Simulation summary

formula	space group	system	functional	result
ordered Hf₀.₂₅Ti₀.₇₅O₂	Cm	+2.4% [001]/[010] shear strain	PET-OMat-S (machine-learned potential)	energy relative to the unstrained structure 1.165 meV/atom; shear component of the stress tensor 1.199 GPa
Pd5PtGe3	Amm2	+1.5% biaxial strain in the (001) plane	PET-OMAD-S (machine-learned potential)	energy relative to the unstrained structure 2.943 meV/atom; average in-plane stress (σxx + σyy)/2 (tensile > 0) 2.154 GPa
CdMg2ZnO4	Amm2	-1.2% biaxial strain in the (001) plane	PET-OMAD-S (machine-learned potential)	energy relative to the unstrained structure 2.178 meV/atom; average in-plane stress (σxx + σyy)/2 (tensile > 0) -2.151 GPa
Ca₂TiSiO₆	Fm3̄m	under biaxial strain of +4.5% in the (001) plane	rigid-ion Morse (force field)	energy relative to the unstrained structure 28.91 meV/atom; average in-plane stress (σxx + σyy)/2 (tensile > 0) 9.247 GPa
ordered In₀.₅Al₀.₅P	P4̄m2	under biaxial strain of -0.8% in the (001) plane	PET-MAD-S 1.6 (machine-learned potential)	energy relative to the unstrained structure 0.931 meV/atom; average in-plane stress (σxx + σyy)/2 (tensile > 0) -0.819 GPa
Ga₅AlP₅As	Cm	under biaxial strain of -0.5% in the (001) plane	MACE-MPA-0 (machine-learned potential)	energy relative to the unstrained structure 0.395 meV/atom; average in-plane stress (σxx + σyy)/2 (tensile > 0) -0.617 GPa
In4AlPAs4	Cm	-1% biaxial strain in the (010) plane	PBEsol	energy relative to the unstrained structure 1.991 meV/atom; average in-plane stress (σxx + σyy)/2 (tensile > 0) -1.192 GPa
Cs₆OCl₄	R3̄c	ε_biax = +2% in the (0001) plane, all other strains zero	PBE	energy relative to the unstrained structure 2.196 meV/atom; average in-plane stress (σxx + σyy)/2 (tensile > 0) 0.425 GPa
Sr₂ZrSnO₆	I4/m	under biaxial strain of -1% in the (110) plane	PBE	energy relative to the unstrained structure 2.790 meV/atom; average in-plane stress (σxx + σyy)/2 (tensile > 0) -3.196 GPa
InGa₂AlAs₄	P4̄m2	uniaxial ε_[100] = -3.6%, ε⊥ = 0	GFN1-xTB (tight binding)	energy relative to the unstrained structure 9.840 meV/atom; stress along the uniaxial loading direction (positive for tension) -3.785 GPa
Pb₃S₂Se	Immm	+1.5% strain applied along the [100] axis	PET-MAD-S 1.6 (machine-learned potential)	energy relative to the unstrained structure 0.960 meV/atom; stress along the uniaxial loading direction (positive for tension) 0.742 GPa
Ba₂TiSnO₆	P4mm	uniaxial ε_[110] = +3%, ε⊥ = 0	PBEsol	energy relative to the unstrained structure 9.396 meV/atom; stress along the uniaxial loading direction (positive for tension) 7.397 GPa